First-principles data

[r2SCAN] La₃Pt₂Ag₂Ge₄ in Immm, #71: field gradient Vzz (Pt) = 32.7 ×10²¹ V/m², field gradient's asymmetry (Pt) = 0.14
[r2SCAN] Nb₂Ni₂Au in P4/mbm, #127: field gradient Vzz (Au) = 22.1 ×10²¹ V/m², field gradient's asymmetry (Au) = 0.00, quadrupole coupling size (Au) = 292 MHz, highest NQR line (Au) = 146 MHz
[r2SCAN] SrIr2Zn5 in Immm: field gradient Vzz (Ir) = 6.15 ×10²¹ V/m², field gradient's asymmetry (Ir) = 0.51
[r2SCAN] PtCu2Au in Cmmm: field gradient Vzz (Pt) = 10.0 ×10²¹ V/m², field gradient's asymmetry (Pt) = 0.63